Q: What does r2SCAN+U give for Mg3FeO4 (P2_1/m)?
A: The hole effective mass along [010] is 1.7 m0.

Task: estimate the r2SCAN result for Co5NiPt6 (Immm).
Answer: nearest-neighbour bond length d(Co–Pt) 2.63 Å and nearest-neighbour bond length d(Ni–Pt) 2.64 Å